Relaxed structures from a DFT study of N2 adsorbed on Ru(0001) precovered with 3.1 Me-amd per nm²

They can include metastable forms and reference structures, such as a clean host or a free molecule. Learned potentials proposed many of the starting structures, and made any amorphous part.

A slab (C20H45N12Ru100), relaxed in rev-vdW-DF2 with the first 50 atoms held:
177
Lattice="13.5531 0 0 -6.7765 11.7373 0 0 0 25" pbc="T T F"
Ru 0 1.565 6
Ru 2.711 1.565 6
Ru 5.421 1.565 6
Ru 8.132 1.565 6
Ru 10.842 1.565 6
Ru -1.355 3.912 6
Ru 1.355 3.912 6
Ru 4.066 3.912 6
Ru 6.777 3.912 6
Ru 9.487 3.912 6
Ru -2.711 6.26 6
Ru 0 6.26 6
Ru 2.711 6.26 6
Ru 5.421 6.26 6
Ru 8.132 6.26 6
Ru -4.066 8.607 6
Ru -1.355 8.607 6
Ru 1.355 8.607 6
Ru 4.066 8.607 6
Ru 6.776 8.607 6
Ru -5.421 10.955 6
Ru -2.711 10.955 6
Ru 0 10.955 6
Ru 2.711 10.955 6
Ru 5.421 10.955 6
Ru 1.355 0.782 8.138
Ru 4.066 0.782 8.138
Ru 6.777 0.782 8.138
Ru 9.487 0.782 8.138
Ru 12.198 0.782 8.138
Ru 0 3.13 8.138
Ru 2.711 3.13 8.138
Ru 5.421 3.13 8.138
Ru 8.132 3.13 8.138
Ru 10.843 3.13 8.138
Ru -1.355 5.477 8.138
Ru 1.355 5.477 8.138
Ru 4.066 5.477 8.138
Ru 6.777 5.477 8.138
Ru 9.487 5.477 8.138
Ru -2.711 7.825 8.138
Ru 0 7.825 8.138
Ru 2.711 7.825 8.138
Ru 5.421 7.825 8.138
Ru 8.132 7.825 8.138
Ru -4.066 10.172 8.138
Ru -1.355 10.172 8.138
Ru 1.355 10.172 8.138
Ru 4.066 10.172 8.138
Ru 6.777 10.172 8.138
Ru 8.124 1.544 10.29
Ru 0.004 1.576 10.289
Ru 2.716 1.567 10.277
Ru 5.425 1.565 10.278
Ru 10.84 1.558 10.28
Ru -1.349 3.922 10.29
Ru 1.355 3.915 10.283
Ru 4.059 3.913 10.255
Ru 6.782 3.914 10.253
Ru 9.486 3.902 10.261
Ru 0.003 6.241 10.274
Ru -2.717 6.259 10.272
Ru 2.708 6.266 10.274
Ru 5.426 6.259 10.261
Ru 8.127 6.252 10.261
Ru -4.052 8.61 10.265
Ru -1.362 8.611 10.258
Ru 1.362 8.607 10.257
Ru 4.059 8.621 10.269
Ru 6.766 8.619 10.259
Ru 5.422 10.949 10.296
Ru -5.419 10.956 10.278
Ru -2.725 10.954 10.278
Ru 0.011 10.96 10.269
Ru 2.712 10.951 10.292
Ru 12.221 0.797 12.314
Ru 2.733 3.136 12.307
Ru 8.134 3.124 12.302
Ru 10.821 3.125 12.305
Ru 4.085 5.504 12.296
Ru 6.753 5.491 12.299
Ru 0.025 7.822 12.273
Ru 2.739 7.807 12.31
Ru 5.415 7.796 12.312
Ru 8.111 7.789 12.278
Ru -1.373 10.13 12.286
Ru 1.386 0.785 12.389
Ru 4.123 0.798 12.364
Ru 6.722 0.788 12.368
Ru 9.517 0.783 12.409
Ru -0.01 3.177 12.413
Ru 5.415 3.156 12.393
Ru -1.42 5.513 12.359
Ru 1.38 5.467 12.402
Ru 9.462 5.454 12.385
Ru -2.685 7.788 12.366
Ru -4.103 10.152 12.364
Ru 4.096 10.184 12.407
Ru 6.833 10.173 12.37
Ru 1.338 10.127 12.478
N -2.046 6.771 14.245
N -5.404 10.043 14.228
N 5.35 0.726 14.26
H -0.086 7.601 14.331
H 7.854 7.92 14.294
H -1.646 10.338 14.312
N 1.3 9.886 14.37
N 1.605 0.601 14.473
N 9.683 0.666 14.492
H 11.779 2.213 14.511
N 5.356 3.034 14.484
N -0.204 3.595 14.481
N 1.391 5.286 14.499
N 9.531 5.591 14.471
N 4.182 10.457 14.485
H 8.206 2.126 14.641
H 2.195 2.601 14.637
H 3.026 6.583 14.644
H 5.123 8.592 14.639
H 7.817 4.434 14.66
H 5.214 5.106 14.732
C 8.191 8.766 14.945
C -3.042 6.26 15.039
C -0.977 7.446 14.981
C -5.229 11.148 15.03
C -1.539 11.208 15.004
C 5.401 1.848 15.054
C 3.634 11.488 15.142
C -1.197 2.828 15.224
C 0.545 4.48 15.154
C 8.929 1.616 15.297
C 2.049 1.724 15.288
C 8.438 5.088 15.289
C 2.227 6.185 15.292
H -4.346 8.531 15.299
C 4.771 9.403 15.299
C 5.196 4.195 15.35
H -1.279 8.436 15.359
N 1.278 9.702 15.492
H -0.664 10.996 15.636
H -2.459 11.183 15.615
H 7.79 5.909 15.651
H 1.663 7.051 15.684
H 3.012 1.502 15.773
H 9.567 2.394 15.756
H -1.92 3.477 15.755
H -0.604 6.841 15.82
H 7.484 8.725 15.792
H 4.227 4.154 15.88
H 5.641 9.753 15.884
H -0.746 2.129 15.957
H 4.031 8.971 16
H 8.36 1.108 16.099
H 1.316 1.991 16.067
H 5.994 4.276 16.109
H 2.709 5.678 16.146
H 8.791 4.502 16.157
C -3.003 6.483 16.533
C -5.094 10.957 16.522
C 5.524 1.76 16.56
C 3.821 11.595 16.639
C 0.498 4.545 16.668
H -2.645 7.492 16.777
H -4.283 10.254 16.768
H 5.653 0.739 16.926
H 6.388 2.353 16.898
H -6.02 10.524 16.935
H 4.836 11.291 16.928
H 1.872 0.161 17.044
H 10.439 0.88 16.998
H 0.499 5.582 17.032
H -2.316 5.771 17.023
H 9.56 6.355 16.985
H 4.638 2.191 17.055
H -0.377 4.036 17.082
H 1.395 4.065 17.097
H 3.115 10.932 17.168

A slab (C20H45N12Ru100), relaxed in rev-vdW-DF2 with the first 50 atoms held:
177
Lattice="13.5531 0 0 -6.7765 11.7373 0 0 0 25" pbc="T T F"
Ru 0 1.565 6
Ru 2.711 1.565 6
Ru 5.421 1.565 6
Ru 8.132 1.565 6
Ru 10.842 1.565 6
Ru -1.355 3.912 6
Ru 1.355 3.912 6
Ru 4.066 3.912 6
Ru 6.777 3.912 6
Ru 9.487 3.912 6
Ru -2.711 6.26 6
Ru 0 6.26 6
Ru 2.711 6.26 6
Ru 5.421 6.26 6
Ru 8.132 6.26 6
Ru -4.066 8.607 6
Ru -1.355 8.607 6
Ru 1.355 8.607 6
Ru 4.066 8.607 6
Ru 6.776 8.607 6
Ru -5.421 10.955 6
Ru -2.711 10.955 6
Ru 0 10.955 6
Ru 2.711 10.955 6
Ru 5.421 10.955 6
Ru 1.355 0.782 8.138
Ru 4.066 0.782 8.138
Ru 6.777 0.782 8.138
Ru 9.487 0.782 8.138
Ru 12.198 0.782 8.138
Ru 0 3.13 8.138
Ru 2.711 3.13 8.138
Ru 5.421 3.13 8.138
Ru 8.132 3.13 8.138
Ru 10.843 3.13 8.138
Ru -1.355 5.477 8.138
Ru 1.355 5.477 8.138
Ru 4.066 5.477 8.138
Ru 6.777 5.477 8.138
Ru 9.487 5.477 8.138
Ru -2.711 7.825 8.138
Ru 0 7.825 8.138
Ru 2.711 7.825 8.138
Ru 5.421 7.825 8.138
Ru 8.132 7.825 8.138
Ru -4.066 10.172 8.138
Ru -1.355 10.172 8.138
Ru 1.355 10.172 8.138
Ru 4.066 10.172 8.138
Ru 6.777 10.172 8.138
Ru 0.009 1.581 10.293
Ru 2.713 1.566 10.298
Ru 5.41 1.57 10.27
Ru 8.143 1.556 10.277
Ru 10.839 1.562 10.278
Ru -1.346 3.925 10.296
Ru 1.366 3.913 10.299
Ru 4.061 3.919 10.262
Ru 6.785 3.91 10.262
Ru 9.487 3.909 10.255
Ru 0.005 6.245 10.279
Ru -2.716 6.26 10.274
Ru 2.713 6.262 10.273
Ru 5.421 6.259 10.271
Ru 8.123 6.261 10.256
Ru -4.065 8.603 10.259
Ru -1.359 8.626 10.264
Ru 1.365 8.607 10.26
Ru 4.058 8.62 10.271
Ru 6.777 8.619 10.255
Ru 0.007 10.945 10.262
Ru -5.424 10.966 10.275
Ru -2.712 10.955 10.275
Ru 2.711 10.956 10.292
Ru 5.415 10.958 10.275
Ru 6.797 0.815 12.288
Ru 12.216 0.805 12.307
Ru 8.119 3.125 12.308
Ru 10.826 3.13 12.305
Ru 5.462 3.155 12.309
Ru 4.103 5.503 12.308
Ru 6.745 5.479 12.313
Ru -2.702 7.785 12.341
Ru 0.024 7.827 12.278
Ru 2.742 7.81 12.312
Ru 5.439 7.809 12.319
Ru 8.091 7.816 12.296
Ru 6.771 10.16 12.302
Ru 4.098 0.715 12.367
Ru 1.349 0.812 12.404
Ru 9.524 0.79 12.419
Ru 2.77 3.094 12.391
Ru -0.029 3.202 12.416
Ru -1.425 5.521 12.363
Ru 1.391 5.488 12.396
Ru 9.454 5.471 12.387
Ru -4.074 10.134 12.368
Ru -1.384 10.211 12.352
Ru 4.101 10.191 12.408
Ru 1.341 10.133 12.474
N -2.086 6.81 14.242
H 6.522 0.816 14.341
H -0.101 7.572 14.302
N -2.02 11.354 14.252
N 2.978 2.742 14.444
N 1.248 9.909 14.365
N -3.901 10.013 14.448
N 9.732 0.665 14.509
N 1.411 1.034 14.494
N -0.214 3.725 14.475
N 1.358 5.439 14.491
N 9.495 5.62 14.477
N 4.152 10.402 14.501
H 11.862 2.247 14.626
H 5.038 3.173 14.583
H 2.975 6.76 14.6
H 4.952 8.469 14.643
H 6.753 11.265 14.632
H 8.4 2.264 14.669
H 7.755 4.49 14.718
H -4.643 8.089 14.786
C -1.024 7.543 14.93
H 7.705 9.365 14.867
C 5.774 0.344 15.019
H 3.979 4.535 14.96
C -3.087 6.312 15.04
C -2.909 10.641 15.036
C 2.195 1.905 15.135
C 4.073 3.444 15.082
C 0.49 4.658 15.136
H -1.306 8.582 15.15
C -4.813 9.121 15.142
C -1.321 3.111 15.2
C 3.632 11.445 15.159
C 0.505 0.227 15.299
C 9.051 1.664 15.325
H -2.168 3.815 15.316
C 8.399 5.15 15.317
C 2.187 6.361 15.264
C 4.689 9.309 15.307
N 1.176 9.736 15.486
H 5.337 1.181 15.59
H 7.767 5.991 15.663
H 1.621 7.224 15.658
H -0.427 11.435 15.697
H -0.271 0.832 15.799
H 9.745 2.365 15.824
H -0.684 7.049 15.852
H 5.608 9.585 15.858
H 3.944 8.94 16.038
H 8.414 1.199 16.102
H 2.697 5.868 16.111
H -5.746 11.38 16.073
H -1.037 2.75 16.206
H 4.205 3.208 16.152
H 8.758 4.589 16.199
H -4.725 9.135 16.24
C -3.116 6.569 16.53
C -2.66 10.575 16.526
C 2.154 1.943 16.649
C 0.247 4.842 16.623
H -1.773 9.956 16.742
C 3.777 11.531 16.663
H -0.823 4.995 16.818
H -2.459 7.39 16.831
H 9.416 6.815 16.852
H -2.445 11.57 16.936
H 10.601 0.836 17.001
H 1.117 1.859 17
H 0.788 5.702 17.028
H 4.682 11.021 17.01
H 2.7 1.1 17.098
H 2.569 2.871 17.052
H -2.82 5.669 17.096
H -3.508 10.158 17.076
H 0.545 3.955 17.198
H 2.913 11.055 17.16

A slab (C20H45N12Ru100), relaxed in rev-vdW-DF2 with the first 50 atoms held:
177
Lattice="13.5531 0 0 -6.7765 11.7373 0 0 0 25" pbc="T T F"
Ru 0 1.565 6
Ru 2.711 1.565 6
Ru 5.421 1.565 6
Ru 8.132 1.565 6
Ru 10.842 1.565 6
Ru -1.355 3.912 6
Ru 1.355 3.912 6
Ru 4.066 3.912 6
Ru 6.777 3.912 6
Ru 9.487 3.912 6
Ru -2.711 6.26 6
Ru 0 6.26 6
Ru 2.711 6.26 6
Ru 5.421 6.26 6
Ru 8.132 6.26 6
Ru -4.066 8.607 6
Ru -1.355 8.607 6
Ru 1.355 8.607 6
Ru 4.066 8.607 6
Ru 6.776 8.607 6
Ru -5.421 10.955 6
Ru -2.711 10.955 6
Ru 0 10.955 6
Ru 2.711 10.955 6
Ru 5.421 10.955 6
Ru 1.355 0.782 8.138
Ru 4.066 0.782 8.138
Ru 6.777 0.782 8.138
Ru 9.487 0.782 8.138
Ru 12.198 0.782 8.138
Ru 0 3.13 8.138
Ru 2.711 3.13 8.138
Ru 5.421 3.13 8.138
Ru 8.132 3.13 8.138
Ru 10.843 3.13 8.138
Ru -1.355 5.477 8.138
Ru 1.355 5.477 8.138
Ru 4.066 5.477 8.138
Ru 6.777 5.477 8.138
Ru 9.487 5.477 8.138
Ru -2.711 7.825 8.138
Ru 0 7.825 8.138
Ru 2.711 7.825 8.138
Ru 5.421 7.825 8.138
Ru 8.132 7.825 8.138
Ru -4.066 10.172 8.138
Ru -1.355 10.172 8.138
Ru 1.355 10.172 8.138
Ru 4.066 10.172 8.138
Ru 6.777 10.172 8.138
Ru -0.002 1.554 10.267
Ru 2.701 1.571 10.259
Ru 5.431 1.572 10.252
Ru 8.123 1.566 10.257
Ru 10.843 1.574 10.265
Ru -1.355 3.908 10.287
Ru 1.36 3.928 10.283
Ru 4.06 3.913 10.268
Ru 6.778 3.913 10.261
Ru 9.491 3.91 10.284
Ru -2.716 6.245 10.274
Ru 8.145 6.249 10.264
Ru 0.002 6.252 10.285
Ru 2.705 6.265 10.288
Ru 5.421 6.252 10.261
Ru -4.079 8.614 10.274
Ru -1.337 8.614 10.267
Ru 1.352 8.602 10.266
Ru 4.061 8.617 10.268
Ru 6.788 8.614 10.273
Ru -5.415 10.944 10.292
Ru 2.715 10.943 10.271
Ru -2.715 10.956 10.278
Ru -0.015 10.958 10.278
Ru 5.431 10.95 10.307
Ru 1.372 0.789 12.301
Ru 6.768 0.798 12.3
Ru 9.459 0.768 12.281
Ru 2.734 3.154 12.306
Ru 5.408 3.166 12.313
Ru 4.085 5.464 12.318
Ru 6.75 5.463 12.298
Ru 9.492 5.478 12.314
Ru -2.704 7.794 12.281
Ru -0.012 7.848 12.309
Ru 5.427 7.786 12.282
Ru 4.077 0.824 12.388
Ru 12.156 0.814 12.354
Ru 0.048 3.086 12.374
Ru 10.867 3.077 12.373
Ru -1.362 5.488 12.386
Ru 1.341 5.517 12.406
Ru 8.105 7.789 12.396
Ru 2.747 7.875 12.364
Ru 4.057 10.13 12.365
Ru -4.001 10.207 12.384
Ru -1.398 10.18 12.362
Ru 1.332 10.19 12.382
Ru 6.841 10.152 12.407
Ru 8.107 3.13 12.498
N 11.5 1.917 14.242
N 3.441 9.023 14.241
H 9.584 0.964 14.322
H 5.125 7.715 14.335
H -2.957 8.034 14.3
N -2.666 10.144 14.256
N 7.962 3.155 14.405
H 0.306 0.361 14.539
N 4.198 0.712 14.481
N 0.059 2.835 14.465
N -1.259 5.606 14.461
H 7.712 5.689 14.53
N 1.054 5.876 14.472
N 7.814 7.775 14.477
N 7.353 10.042 14.464
N 1.507 10.268 14.473
H 2.057 3.424 14.621
H 10.314 4.95 14.604
H -0.187 11.457 14.628
H 4.336 2.789 14.703
H 3.133 5.935 14.689
C 10.432 1.248 14.989
C -1.023 2.36 15.041
C 4.56 8.431 14.976
C -2.632 8.867 14.97
C 2.553 9.709 15.038
C -0.126 5.887 15.111
C 7.625 8.918 15.139
C -2.589 11.263 15.054
C -2.469 5.411 15.248
C 7.717 6.533 15.238
C -6.284 11.268 15.235
C 4.46 1.883 15.316
C 1.262 3.01 15.263
C 2.233 6.124 15.293
H -1.621 8.62 15.341
H 5.263 9.2 15.317
C 0.583 11.038 15.292
H 10.792 0.315 15.453
N 7.87 3.176 15.539
H -2.884 6.357 15.637
H 2.27 7.168 15.638
H 5.497 1.88 15.697
H 1.612 2.042 15.662
H 7.852 0.147 15.807
H 9.971 1.895 15.752
H 6.787 6.476 15.833
H 4.235 7.817 15.835
H -3.358 8.823 15.799
H -5.355 11.491 15.792
H 8.573 6.369 15.917
H 0.089 10.404 16.049
H 6.431 11.238 15.96
H 1.13 3.707 16.107
H -2.31 4.734 16.105
H 3.772 1.951 16.178
H 2.278 5.466 16.182
C -1.146 2.249 16.542
C 2.806 9.816 16.524
C -0.167 6.252 16.582
C -2.48 11.162 16.559
C 7.68 8.949 16.653
H 3.857 10.062 16.732
H 0.489 7.112 16.779
H 5.076 0.104 16.933
H 12.359 1.198 16.867
H 11.479 2.725 16.89
H -1.178 6.516 16.907
H -2.246 10.153 16.909
H 2.6 8.859 17.034
H -5.302 9.817 17.009
H 2.179 10.582 16.989
H -3.424 11.476 17.039
H -0.305 2.722 17.057
H 8.141 8.046 17.065
H 6.669 9.035 17.088
H 0.188 5.428 17.225

A slab (C20H45N12Ru100), relaxed in rev-vdW-DF2 with the first 50 atoms held:
177
Lattice="13.5531 0 0 -6.7765 11.7373 0 0 0 25" pbc="T T F"
Ru 0 1.565 6
Ru 2.711 1.565 6
Ru 5.421 1.565 6
Ru 8.132 1.565 6
Ru 10.842 1.565 6
Ru -1.355 3.912 6
Ru 1.355 3.912 6
Ru 4.066 3.912 6
Ru 6.777 3.912 6
Ru 9.487 3.912 6
Ru -2.711 6.26 6
Ru 0 6.26 6
Ru 2.711 6.26 6
Ru 5.421 6.26 6
Ru 8.132 6.26 6
Ru -4.066 8.607 6
Ru -1.355 8.607 6
Ru 1.355 8.607 6
Ru 4.066 8.607 6
Ru 6.776 8.607 6
Ru -5.421 10.955 6
Ru -2.711 10.955 6
Ru 0 10.955 6
Ru 2.711 10.955 6
Ru 5.421 10.955 6
Ru 1.355 0.782 8.138
Ru 4.066 0.782 8.138
Ru 6.777 0.782 8.138
Ru 9.487 0.782 8.138
Ru 12.198 0.782 8.138
Ru 0 3.13 8.138
Ru 2.711 3.13 8.138
Ru 5.421 3.13 8.138
Ru 8.132 3.13 8.138
Ru 10.843 3.13 8.138
Ru -1.355 5.477 8.138
Ru 1.355 5.477 8.138
Ru 4.066 5.477 8.138
Ru 6.777 5.477 8.138
Ru 9.487 5.477 8.138
Ru -2.711 7.825 8.138
Ru 0 7.825 8.138
Ru 2.711 7.825 8.138
Ru 5.421 7.825 8.138
Ru 8.132 7.825 8.138
Ru -4.066 10.172 8.138
Ru -1.355 10.172 8.138
Ru 1.355 10.172 8.138
Ru 4.066 10.172 8.138
Ru 6.777 10.172 8.138
Ru 8.124 1.545 10.29
Ru 0.004 1.577 10.288
Ru 2.715 1.568 10.276
Ru 5.425 1.565 10.278
Ru 10.84 1.558 10.28
Ru -1.348 3.922 10.29
Ru 1.355 3.915 10.282
Ru 4.06 3.913 10.256
Ru 6.781 3.913 10.255
Ru 9.486 3.902 10.261
Ru 0.003 6.242 10.274
Ru -2.717 6.258 10.273
Ru 2.709 6.266 10.274
Ru 5.426 6.259 10.261
Ru 8.127 6.252 10.261
Ru -4.052 8.611 10.265
Ru -1.362 8.61 10.258
Ru 1.362 8.607 10.257
Ru 4.059 8.621 10.269
Ru 6.766 8.619 10.259
Ru 5.422 10.949 10.297
Ru -5.418 10.956 10.278
Ru -2.726 10.953 10.275
Ru 0.012 10.96 10.268
Ru 2.712 10.951 10.292
Ru 12.222 0.797 12.314
Ru 2.733 3.136 12.307
Ru 8.133 3.123 12.303
Ru 10.821 3.125 12.305
Ru 4.086 5.503 12.297
Ru 6.752 5.49 12.3
Ru 0.025 7.822 12.273
Ru 2.739 7.807 12.31
Ru 5.416 7.796 12.312
Ru 8.11 7.789 12.278
Ru -1.375 10.13 12.283
Ru 1.386 0.786 12.388
Ru 4.122 0.792 12.362
Ru 6.723 0.791 12.367
Ru 9.518 0.783 12.407
Ru -0.011 3.181 12.412
Ru 5.416 3.152 12.401
Ru -1.42 5.514 12.361
Ru 1.382 5.469 12.401
Ru 9.461 5.455 12.385
Ru -2.687 7.787 12.366
Ru -4.103 10.154 12.366
Ru 4.096 10.184 12.406
Ru 6.834 10.173 12.37
Ru 1.34 10.127 12.477
N 5.35 0.709 14.244
N -2.056 6.778 14.249
N -5.393 10.052 14.232
H -0.103 7.623 14.339
H 7.894 7.925 14.302
H -1.349 10.308 14.304
N 1.304 9.896 14.373
N 1.598 0.611 14.471
N 9.691 0.669 14.49
H 11.705 2.309 14.492
N 5.337 3.012 14.499
N -0.227 3.632 14.474
N 1.388 5.301 14.499
N 9.524 5.591 14.472
N 4.185 10.458 14.484
H 2.156 2.62 14.629
H 3.025 6.597 14.643
H 5.117 8.588 14.64
H 8.195 2.111 14.651
H 7.811 4.432 14.658
H 5.231 5.088 14.72
C -3.052 6.262 15.041
C -0.99 7.453 14.989
C 8.21 8.777 14.954
C -5.233 11.16 15.032
C -1.506 11.184 14.979
C 5.347 1.821 15.056
C 3.645 11.494 15.139
C -1.239 2.885 15.213
C 0.536 4.503 15.151
C 8.95 1.63 15.294
C 2.003 1.748 15.287
C 8.429 5.087 15.288
C 2.225 6.199 15.291
H -4.328 8.557 15.319
C 4.773 9.403 15.299
C 5.188 4.188 15.352
H -1.3 8.437 15.377
H -2.503 11.034 15.43
N 1.279 9.719 15.495
H 7.78 5.908 15.647
H 9.59 2.431 15.709
H 1.66 7.065 15.684
H -0.725 11.083 15.748
H 2.954 1.551 15.804
H -1.927 3.545 15.773
H -0.612 6.845 15.823
H 7.494 8.731 15.794
H -0.805 2.147 15.917
H 4.211 4.178 15.866
H 5.648 9.75 15.877
H 1.243 2.013 16.038
H 4.034 8.979 16.006
H 8.42 1.137 16.13
H 5.984 4.265 16.113
H 2.707 5.694 16.145
H 8.78 4.503 16.157
C -3.015 6.483 16.536
C -5.114 10.978 16.526
C 5.392 1.645 16.557
C 3.846 11.61 16.635
C 0.5 4.557 16.667
H -2.668 7.496 16.781
H -4.286 10.299 16.786
H 4.682 0.882 16.907
H 6.395 1.305 16.866
H -6.032 10.522 16.93
H 4.86 11.296 16.917
H 1.819 0.19 17.047
H 10.481 0.9 16.985
H 0.469 5.591 17.039
H -2.319 5.779 17.024
H 9.551 6.345 16.988
H 5.174 2.576 17.087
H -0.351 4.014 17.087
H 1.418 4.107 17.081
H 3.136 10.961 17.175
